First-principles data

| Compound | System | Functional | Remark | Result |
|---|---|---|---|---|
| bare (110) face of tungsten | reaction Si(OH)(OtBu)3 → Si(OtBu)3* + OH* (Si(OH)(OtBu)3 = tris(tert-butoxy)(hydroxy)silane) at a full inhibitor layer of (dimethylamino)trimethylsilane (bound by SiMe3(NMe2) → SiC5H14N* + ½ H2; 2.0 per nm²), less one molecule per cell,, 1.48 nm² cell, gas at 10 Pa | transition-state theory on optB88-vdW//r2SCAN+rVV10 | not checked against measurements; with estimated vibrations | Arrhenius activation energy for reaction from the adsorbed state (250 °C) 1.48 eV; common logarithm of the forward reaction rate coefficient (per second, from the adsorbed state) at 250 °C -2.8; decadic logarithm of the reverse reaction rate constant, k in s⁻¹, at 250 °C 2.5; log10(r_fwd / s⁻¹) per site at 250 °C, reverse reaction neglected -3.4 |
| non-crystalline HfO2 with 6.7 surface OH groups per square nanometer | reaction C4H11O3Si* + H2O → Si(nBu)(OH)3 + OH* at a full inhibitor layer of butyltrihydroxysilane (bound by Si(nBu)(OH)3 + OH* → SiC4H11O3* + H2O; 4.2 per nm²), 1.19 nm² cell, gas at 10 Pa | transition-state theory on r2SCAN+rVV10 | this method missed its lab check on layers' densities and losses; a higher saddle may lie on the way; a lower path may exist; one patch of a glass that a learned potential made; the reference surface relaxed to a lower form | Arrhenius activation energy for reaction from the adsorbed state (250 °C) 1.00 eV; log10 of the prefactor of the reaction from the adsorbed state in s⁻¹ at 250 °C 12.3; common logarithm of the forward reaction rate coefficient (per second, from the adsorbed state) at 250 °C 2.7; decadic logarithm of the reverse reaction rate constant, k in s⁻¹, at 250 °C 9.5; base-10 logarithm of the reactive sticking coefficient, 250 °C -7.5 |
| pristine TiN(100) | reaction Mo(CO)6 → Mo(CO)5* + CO* at a full inhibitor layer of iodoethane (bound by EtI → C2H5* + I*; 1.7 per nm²), 1.78 nm² cell, gas at 10 Pa | transition-state theory on rev-vdW-DF2//r2SCAN+rVV10 | not checked against measurements; its electronic state is in doubt; the inhibitors move aside, over an unknown barrier; with estimated vibrations | Arrhenius activation energy for reaction from the adsorbed state (250 °C) 1.04 eV; common logarithm of the forward reaction rate coefficient (per second, from the adsorbed state) at 250 °C 3.1; decadic logarithm of the reverse reaction rate constant, k in s⁻¹, at 250 °C 5.9; log10(r_fwd / s⁻¹) per site at 250 °C, reverse reaction neglected -1.5 |
| bare (111) face of copper | reaction [C4H9S]* + Cu(hfac)2 → hfac* + [C4H9S]Cu(hfac) (Cu(hfac)2 = bis(hexafluoroacetylacetonato)copper) at a full inhibitor layer of butanethiol (bound by BuSH → C4H9S* + ½ H2; 6.1 per nm²), less one molecule per cell,, 1.48 nm² cell, gas at 10 Pa | transition-state theory on rev-vdW-DF2//r2SCAN+rVV10 | not checked against measurements; a surface atom is drawn up, over an unknown barrier; from a constrained structure, not a true saddle; the adsorbed precursor is ionized, so this holds only at about one per cell; with estimated vibrations | Arrhenius activation energy for reaction from the adsorbed state (250 °C) 2.46 eV; common logarithm of the forward reaction rate coefficient (per second, from the adsorbed state) at 250 °C -9.7 |
| non-crystalline SiO2 with 4.1 surface OH groups per square nanometer | reaction C2F3O2* + H2O → CF3COOH + OH* at a full inhibitor layer of CF3COOH (bound by CF3COOH + OH* → C2O2F3* + H2O; 3.4 per nm²), 1.45 nm² cell, gas at 10 Pa | transition-state theory on rev-vdW-DF2//r2SCAN+rVV10 | r2SCAN+rVV10 missed its lab check on layers' densities and losses; an unconfirmed saddle; one patch of a glass that a learned potential made; the slab has a lower form; with estimated vibrations | Arrhenius activation energy for reaction from the adsorbed state (250 °C) 0.79 eV; common logarithm of the forward reaction rate coefficient (per second, from the adsorbed state) at 250 °C 7.1; decadic logarithm of the reverse reaction rate constant, k in s⁻¹, at 250 °C 8.3; base-10 logarithm of the reactive sticking coefficient, 250 °C -4.5 |
| Ru(0001) surface covered by a quarter monolayer of oxygen on hcp sites in a (2×2) pattern | reaction MoO2Cl2 → MoO2Cl* + Cl* at a full inhibitor layer of aniline (bound by aniline → C6H6N* + ½ H2; 4.0 per nm²), 1.76 nm² cell, gas at 10 Pa | transition-state theory on rev-vdW-DF2//r2SCAN+rVV10 | not checked against measurements; from a constrained structure, not a true saddle; the inhibitors move aside, over an unknown barrier; the top may be a constrained point on the way into the layer; with estimated vibrations | Arrhenius activation energy for reaction from the adsorbed state (400 °C) 1.39 eV; common logarithm of the forward reaction rate coefficient (per second, from the adsorbed state) at 400 °C 2.1; decadic logarithm of the reverse reaction rate constant, k in s⁻¹, at 400 °C 9.2; log10(r_fwd / s⁻¹) per site at 400 °C, reverse reaction neglected -7.0 |